Formula  Symmetry  Theory  ⟨d⟩ from the La site to its 16 NNs [Å]
LaZn2Ge2  C2/m  r2SCAN  3.382